Calculated properties

r2SCAN meta-GGA gives dissolved Re in Ti2N in P42/mnm (rich limits set by the pure elements or spontaneous vacancies, ignoring other compounds) (remark: this method missed its lab check) an equilibrium activation energy of diffusion by Ti vacancies, from its most stable site (Ti-rich) of 7.13 eV and an equilibrium activation energy of diffusion by Ti vacancies, from its most stable site (N-rich) of 4.93 eV.